Simulation summary

N replacing C in LaCo3CuC (P6/mmm) (1 in every 6 substituted) was studied in r2SCAN, where its cell length a equals 5.093 Å, its lattice parameter c equals 6.683 Å, its ⟨d_NN⟩ (dopant site, 6-fold coordination) equals 1.946 Å and its ΔV_atom/V_atom equals -0.152 %.

RbScTe2 (R3m) was studied in r2SCAN, where its cell length a equals 4.323 Å and its lattice parameter c equals 25.59 Å.

Within r2SCAN, B replacing Sn in perovskite BaSnO3 (1 in every 8 substituted) is found to have a cell length a of 4.133 Å, a ⟨d_NN⟩ (dopant site, 6-fold coordination) of 2.188 Å and a ΔV_atom/V_atom of 0.097 %.

Within r2SCAN, Ta replacing Zn in zinc blende ZnS (F-43m) (1 in every 27 substituted) is found to have a cell length a of 5.407 Å, a ⟨d_NN⟩ (dopant site, 4-fold coordination) of 2.413 Å and a ΔV_atom/V_atom of 0.990 %.

Within r2SCAN, Cd replacing Cu in YCuSnS3 (Ama2) (1 in every 6 substituted) is found to have a cell length a of 10.32 Å, a unit-cell parameter b of 12.96 Å, a lattice parameter c of 4.044 Å, a ⟨d_NN⟩ (dopant site, 4-fold coordination) of 2.530 Å and a ΔV_atom/V_atom of 2.150 %.

Within r2SCAN, Mn replacing vanadium in CaVB4 (P6/mmm) (1 in every 4 substituted) is found to have a cell length a of 3.035 Å, a lattice parameter c of 7.208 Å, a ⟨d_NN⟩ (dopant site, 12-fold coordination) of 2.308 Å and a ΔV_atom/V_atom of -0.903 %.

Mn replacing W in WFe2Ni (I-4m2) (1 in every 8 substituted) was studied in PBEsol (remark: doubtful), where its cell length a equals 3.598 Å, its lattice parameter c equals 7.111 Å, its ⟨d_NN⟩ (dopant site, 12-fold coordination) equals 2.495 Å and its ΔV_atom/V_atom equals -0.932 %.

Within r²SCAN+D3(BJ), Pt3TeSSe4 (P3m1) is found to have a cell length a of 3.754 Å and a lattice parameter c of 15.60 Å.

Within r2SCAN, Al replacing Co (site 2 of 3) in Ti6MoCo5 (C2/m) (1 in every 15 substituted) (remark: doubtful: the cells may be in different spin or electronic states, so their differences needn't come from the stated change) is found to have a cell length a of 4.277 Å, a unit-cell parameter b of 12.82 Å, a lattice parameter c of 6.059 Å, a ⟨d_NN⟩ (dopant site, 14-fold coordination) of 2.816 Å and a ΔV_atom/V_atom of 4.161 %.

Within PBEsol, Mo replacing Fe in L12 Ni3Fe (with 11.1% molybdenum) is found to have a cell length a of 3.502 Å, a ⟨d_NN⟩ (dopant site, 12-fold coordination) of 2.497 Å and a ΔV_atom/V_atom of 1.169 %.

A slab cut parallel to the (001) plane of Ca3InGa (approximately 8 Å in thickness, {110}-oriented with respect to the parent tetragonal axes) was studied in PBEsol, where its cell length a equals 5.271 Å, its unit-cell parameter b equals 20.54 Å, its mean NN distance equals 3.154 Å and its thickness between the outermost atoms equals 5.389 Å.

Within PBEsol, LiBaBiCl6 (P312) is found to have a cell length a of 6.772 Å, a lattice parameter c of 6.602 Å, a mass per unit volume of 3.584 g/cm3, a mean NN distance of 2.636 Å and a mean Cl–neighbor distance (3 nearest neighbors) of 2.774 Å.